First-principles data

At the PBEsol level, Hf3Zr6N [Cmc21] shows a bulk modulus K of 114 GPa.